{"formula": "berlinite (aluminum phosphate)", "sg": "P3121, no. 152", "xc": "DFT (PBE)", "remark": "doubtful: it includes the strain energy of another functional's geometry", "heat of formation [eV per atom]": -2.52, "experimental value": "formation enthalpy -1733.9 kJ/mol (berlinite, single crystal, 298 K)"}
{"formula": "Hf4O7Te", "sg": "Pmm2, no. 25", "xc": "r2SCAN meta-GGA", "remark": "doubtful: it includes the strain energy of another functional's geometry", "heat of formation [eV per atom]": -3.27}
{"formula": "Hg3Rb5", "sg": "P3m1, no. 156", "xc": "DFT (PBE)", "heat of formation [eV per atom]": -0.11}
{"formula": "Ga3InSe4", "sg": "P3m1, no. 156", "xc": "PBE+D3(BJ)", "heat of formation [eV per atom]": -0.52}
{"formula": "MoNb2Ti2C5", "sg": "R-3m, no. 166", "xc": "DFT-LDA", "heat of formation [eV per atom]": -0.67}
{"formula": "GeSn5O6", "sg": "P4mm, no. 99", "xc": "DFT (PBE)", "remark": "doubtful: it includes the strain energy of another functional's geometry", "heat of formation [eV per atom]": -1.13}
{"formula": "Sn2ZnF6", "sg": "Immm", "xc": "DFT (PBEsol)", "heat of formation [eV per atom]": -2.16}
{"formula": "SnHfTl4F12", "sg": "P-3m1, no. 164", "xc": "r²SCAN+rVV10", "heat of formation [eV per atom]": -2.84}
{"formula": "Hf2BiKO6", "sg": "P4/mmm, no. 123", "xc": "DFT (PBE)", "remark": "doubtful: it includes the strain energy of another functional's geometry", "heat of formation [eV per atom]": -2.54}
{"formula": "InSc6YN8", "sg": "Pmm2, no. 25", "xc": "DFT (PBEsol)", "remark": "doubtful: it includes the strain energy of another functional's geometry", "heat of formation [eV per atom]": -1.98}
{"formula": "CsGeFI2", "sg": "P4/mmm, no. 123", "xc": "DFT (PBEsol)", "heat of formation [eV per atom]": -1.42}
{"formula": "CrCuSrF6", "sg": "P-31c, no. 163", "xc": "PBE+U", "heat of formation [eV per atom]": -3.02}
{"formula": "GeSn2C3", "sg": "P3m1, no. 156", "xc": "DFT-LDA", "remark": "doubtful: it includes the strain energy of another functional's geometry", "heat of formation [eV per atom]": 1.11}
{"formula": "NbMnC", "sg": "I-4m2", "xc": "r2SCAN meta-GGA", "remark": "doubtful: it includes the strain energy of another functional's geometry", "heat of formation [eV per atom]": -0.15}
{"formula": "VFe2CoO6", "sg": "P-1, no. 2", "xc": "PBE+U", "heat of formation [eV per atom]": -1.75}
{"formula": "NdPd2As2", "sg": "I4/mmm", "xc": "PET-OMat-S (machine-learned potential)", "heat of formation [eV per atom]": -0.84}
{"formula": "Li2PdBr4 (lithium tetrabromopalladate(II))", "sg": "P4/mmm, no. 123", "xc": "r2SCAN meta-GGA", "heat of formation [eV per atom]": -1.15}
{"formula": "BaGa2O4 (barium gallate)", "sg": "Cc, no. 9", "xc": "DFT (PBE)", "remark": "doubtful: it includes the strain energy of another functional's geometry", "heat of formation [eV per atom]": -2.17}
{"formula": "CuIn4", "sg": "Ccce", "xc": "MS2", "remark": "doubtful: it includes the strain energy of another functional's geometry", "heat of formation [eV per atom]": 0.01}
{"formula": "CaNS3", "sg": "R-3, no. 148", "xc": "vdW-DF-cx", "remark": "doubtful: it includes the strain energy of another functional's geometry", "heat of formation [eV per atom]": -0.71}
{"formula": "Al2LuYO6", "sg": "P-3m1, no. 164", "xc": "SCAN", "heat of formation [eV per atom]": -3.62}
{"formula": "high-temperature cubic SnNi3", "xc": "DFT (PBEsol)", "heat of formation [eV per atom]": -0.18, "experimental value": "SnNi3 (LT, P63/mmc): formation enthalpy -99.6 kJ/mol, or -0.258 eV/atom (298 K, nominal composition Ni0.74Sn0.26, tin solution calorimetry)"}
{"formula": "SbI4", "sg": "Imma, no. 74", "xc": "DFT (PBE)", "remark": "doubtful: it includes the strain energy of another functional's geometry", "heat of formation [eV per atom]": -0.43}
{"formula": "inverse perovskite AlTi3N", "xc": "DFT (PBEsol)", "heat of formation [eV per atom]": -1.03}
{"formula": "Hf4S5Se3", "sg": "P3m1, no. 156", "xc": "DFT-LDA", "remark": "doubtful: it includes the strain energy of another functional's geometry", "heat of formation [eV per atom]": -1.64}
{"formula": "TiNbPbSrO6", "sg": "I-4, no. 82", "xc": "DFT-LDA", "heat of formation [eV per atom]": -3.01}
{"formula": "Re4SSeTe6", "sg": "P3m1, no. 156", "xc": "rev-vdW-DF2", "heat of formation [eV per atom]": 0.13}
{"formula": "beta1-ZnNi", "xc": "r2SCAN meta-GGA", "remark": "doubtful: it includes the strain energy of another functional's geometry", "heat of formation [eV per atom]": -0.25}
{"formula": "Ga3PAs2", "sg": "P3m1", "xc": "rSCAN", "remark": "doubtful: it includes the strain energy of another functional's geometry", "heat of formation [eV per atom]": -0.47}
{"formula": "GaInSb2", "sg": "P3m1, no. 156", "xc": "DFT (PBE)", "heat of formation [eV per atom]": -0.11}
{"formula": "Ba2Nd2Fe4O11", "sg": "Cmmm", "xc": "PBE+U", "heat of formation [eV per atom]": -2.59}
{"formula": "RuNa4O4", "sg": "I4/m, no. 87", "xc": "MACE-MPA-0 (machine-learned potential)", "heat of formation [eV per atom]": -1.39}